The etch step (*Ge)2(*GeH)Ge(SH) + HF(g) → (*Ge)2(*GeH)GeF + H2S(g) (HF replacing SH) on (100) face of germanium in the 2×1 reconstruction, with each dimer passivated by one SH and one H and SH confined to one side of the row (the Ge atom with initial neighbours S 2.27 Å, Ge 2.45 Å, Ge 2.46 Å, Ge 2.51 Å, cleaving its 2.27 Å bond, 1.28 nm² slab cell) was studied in HSE06-D3(BJ)//r²SCAN+rVV10 (remark: its k-points omit Γ, so the gap may be too wide), where its E_LUMO of the reacted slab (E_vac = 0, any gas product removed) equals -3.93 eV.
a regular Si–O bond in the interfacial region of Si4O5N2 on Si(001) (1.3 Å into the Si from interface 2, total charge 0, reaction: Si-O + H2 → Si-H + H-O) was studied in HISS + transition-state theory with a kT/h prefactor (remark: one path at one site in one model; not checked against measurements), where its log10 of the ZPE-corrected forward rate constant in s⁻¹ at 125 °C equals -3.4, its log10 of the ZPE-corrected forward rate constant in s⁻¹ at 400 °C equals 3.5, its log10 of the ZPE-corrected reverse rate constant in s⁻¹ at 125 °C equals -1.6 and its log10 of the ZPE-corrected reverse rate constant in s⁻¹ at 400 °C equals 4.6.
Within RPBE//r²SCAN+rVV10, the removal of one surface atom as NH3(g) on H-covered GaN(10-10) at a coverage of 4.1 H atoms/nm², starting from the clean surface (A = 0.99 nm² per surface cell) (remark: not checked against measurements; an upper bound) is found to have a removal energy at the easiest site found, with any ligands taken from the surface of 2.59 eV.
interstitial hydrogen near the interface of amorphous Al2O3 on (-201) β-Ga2O3 (d = 4.7 Å from interface 1 into a-Al2O3, bonding: 1 O (q = +1), 2 Al (q = -1)) was studied in HISS (remark: one site in one model; a metastable level in HSE06; the same calculation in HSE06 missed its lab check), where its ε(0/-1) above the β-Ga2O3 valence band maximum equals 4.07 eV.
the P-4m2 phase of Si3Ge with bismuth substituted for 3.12% of its germanium atoms (3.8×10²⁰ dopants per cm³) (ordered alloy supercell, periodic charge-neutral doping, pristine r2SCAN lattice constants, SOC not included) was studied in r2SCAN (remark: the same calculation in HSE06 missed its lab check), where its optical effective mass m*_opt from rigidly filling the undoped host's conduction band with as many electrons equals 0.432 m_e and its unscreened plasmon energy of the undoped host at matched electron density in the rigid-band approximation (RBA) equals 1.10 eV.
SiH3N(CH3)2* → SiH2N(CH3)2* + H* on Co-precovered, Si-terminated CoSi2(111) (5.4 Co/nm²) (lateral cell area: 1.12 nm²) was studied in optB88-vdW//rev-vdW-DF2 (remark: the same calculation in rev-vdW-DF2 missed its lab check on clean surfaces' barriers; an adsorbed state may be short-lived; it may split as it lands; no saddle was found on the path), where its forward barrier on the proposed reaction coordinate, measured from the adsorbed reactant equals 0.01 eV.
Within PBEsol + Landauer transport, Al-decorated Σ3 (112)[1-10] coherent twin boundary of bcc W (replacing W, 2.71 solute atoms per nm²) (remark: the same calculation in r2SCAN missed its lab check on pure metals' clean boundaries; may not be converged) is found to have an additional specific resistance due to the solute of 0.377 fΩ m², a resistance–area product (RA) of 1.34 fΩ m², a mean electron reflection probability of 55.3 % and a Landauer conductance divided by cross-sectional area of 0.4123 ×10¹⁵ S/m².
Within LAK on r²SCAN geometries, a Zn atom (bonded to 4 O; 2.44 Å from the defect) at two interstitial H from a split H2 (charge 0; as one H on metal and a hydroxyl; the metals nearest to either H are Zn at 1.6 Å, Zn at 2.3 Å, Zn at 2.4 Å, Zn at 2.4 Å and Zn at 2.6 Å) in indium zinc oxide (amorphous, 1 In per 3 Zn) (remark: such values missed their lab check; a learned potential made the glass) is found to have a ⁶⁷Zn NMR quadrupolar coupling parameter C_Q of -14.1 MHz.
An O atom (bonded to 3 In at 2.02 to 2.14 Å) in indium gallium oxide (amorphous, 3 In per 1 Ga) (melt-quench model no. 5, without defects) was studied in HSE06 on r²SCAN geometries (remark: such values missed their lab check; a learned potential made the glass), where its ¹⁷O quadrupolar coupling constant C_Q equals 4.89 MHz.
Within HSE06, the gallium–nitrogen complex (GaIn–NO) in cubic indium oxide (charge +3, spin 1, on the In site with 6 O at a mean 2.19 Å, about C1 symmetry, nucleus: Ga with 4 O at 1.89 to 1.97 Å and 1 N at 2.06 Å, part of the defect, 2.06 Å from the atom with the most spin) (remark: the ground state is unsure) is found to have an e²qQ/h for ⁶⁹Ga of 50.7 MHz, an electric field gradient asymmetry parameter of 0.38, a spin density integrated over the atom's Voronoi cell of 0.044 electrons, an integrated s spin density inside the atomic PAW sphere of 0.008 electrons, an integrated p spin density inside the atomic PAW sphere of 0.030 electrons and an integrated d spin density inside the atomic PAW sphere of 0.015 electrons.
the gas-phase ligand exchange Mo(CH2CHCH2)4 + SiH3N(CH3)2 → Mo(CH2CHCH2)3(N(CH3)2) + SiH3CH2CHCH2 was studied in ωB97M-V//ωB97X-D3(BJ) (remark: not checked against measurements), where its enthalpy change of the reaction at 298 K equals 81.9 kJ/mol, its reaction Gibbs energy ΔrG at 100 °C and 1 bar equals 67.1 kJ/mol, its reaction Gibbs energy ΔrG at 200 °C and 1 bar equals 63.7 kJ/mol, its reaction Gibbs energy ΔrG at 300 °C and 1 bar equals 60.3 kJ/mol and its reaction Gibbs energy ΔrG at 400 °C and 1 bar equals 57.0 kJ/mol.
Within HSE06 on r²SCAN geometries, an extra Ni atom in amorphous SiO2 of low density (charge -1, Fermi level at mid-gap, mean over cells' lowest sites) (remark: not checked against measurements; the glass is a bond-switching model) is found to have a solution energy with a gas-phase Ni atom as reference of 1.35 eV.